r2SCAN+rVV10 gives Si2H6 adsorbed on methyl-functionalized amorphous SiO₂ (model of SiOCH) with 2.8 Si-CH₃/nm² and 1.4 OH/nm² (supercell area of 1.45 nm²) (remark: one patch of a glass that a learned potential made; the slab may have a lower form) a change in the cell's dipole moment on adsorption (positive if its positive end points outward) of -0.05 e Å, a zero-point correction to the adsorption energy of 0.03 eV and a harmonic entropy of adsorption (250 °C, 1 bar) of -133 J/(mol K).

r2SCAN+rVV10 gives hexamethyldisilazane adsorbed on amorphous Si₃N₄ film surface with NH₂ and NH site densities of 4.3 and 4.3 nm⁻², respectively (supercell area of 1.16 nm²) (remark: one patch of a glass that a learned potential made; the slab has a lower form) a change in the cell's dipole moment on adsorption (positive if its positive end points outward) of -0.09 e Å, a zero-point correction to the adsorption energy of 0.04 eV and a harmonic entropy of adsorption (250 °C, 1 bar) of -194 J/(mol K).

r2SCAN+rVV10 gives MoF6 adsorbed on bare Ru(0001) (1.01 nm² cell) a change in the cell's dipole moment on adsorption (positive if its positive end points outward) of -0.58 e Å, a change in work function on adsorption of 0.99 eV, a zero-point correction to the adsorption energy of 0.00 eV and a harmonic entropy of adsorption (250 °C, 1 bar) of -183 J/(mol K).

r2SCAN+rVV10 predicts that SiCl4 adsorbed on H/Si(100)-(2×1) at one H per dimer atom (supercell area of 1.18 nm²) has a change in the cell's dipole moment on adsorption (positive if its positive end points outward) of 0.02 e Å, a zero-point correction to the adsorption energy of 0.01 eV and a harmonic entropy of adsorption (250 °C, 1 bar) of -145 J/(mol K).

r2SCAN+rVV10 gives Hf(NO3)4 adsorbed on TiN(100) (clean surface) (supercell area of 1.16 nm²) (remark: a lower, reacted state exists; the adsorbed molecule has a nearly broken bond) a change in the cell's dipole moment on adsorption (positive if its positive end points outward) of -1.59 e Å, a change in work function on adsorption of 2.42 eV, a zero-point correction to the adsorption energy of -0.09 eV and a harmonic entropy of adsorption (250 °C, 1 bar) of -259 J/(mol K).

r2SCAN+rVV10 predicts that H2O adsorbed on a full inhibitor layer of acetylacetone (enol) (bound by Hacac + OH* → C5H7O2* + H2O; 2.0 per nm²) on amorphous TiO₂ with 4.1 OH/nm² (supercell area of 1.46 nm²) (remark: one patch of a glass that a learned potential made) has a change in the cell's dipole moment on adsorption (positive if its positive end points outward) of -0.06 e Å, a zero-point correction to the adsorption energy of 0.10 eV and a harmonic entropy of adsorption (250 °C, 1 bar) of -140 J/(mol K).

r2SCAN+rVV10 gives H2 adsorbed on a full inhibitor layer of 1,3-dimethylimidazol-2-ylidene (bound by IMe → C5H7N2* + ½ H2; 2.6 per nm²) on bare molybdenum(110) (supercell area of 1.54 nm²) a change in the cell's dipole moment on adsorption (positive if its positive end points outward) of -0.01 e Å, a change in work function on adsorption of 0.01 eV, a zero-point correction to the adsorption energy of 0.05 eV and a harmonic entropy of adsorption (250 °C, 1 bar) of -72 J/(mol K).

r2SCAN+rVV10 predicts that (dimethylamino)trimethylsilane adsorbed on bare amorphous Al2O3 (1.11 nm² cell) (remark: one patch of a glass that a learned potential made) has a change in the cell's dipole moment on adsorption (positive if its positive end points outward) of 0.84 e Å, a zero-point correction to the adsorption energy of 0.10 eV and a harmonic entropy of adsorption (250 °C, 1 bar) of -211 J/(mol K).

r2SCAN+rVV10 predicts that benzaldehyde adsorbed on bare copper(111) (supercell area of 0.88 nm²) has a change in the cell's dipole moment on adsorption (positive if its positive end points outward) of 0.49 e Å, a change in work function on adsorption of -0.99 eV, a zero-point correction to the adsorption energy of -0.07 eV and a harmonic entropy of adsorption (250 °C, 1 bar) of -187 J/(mol K).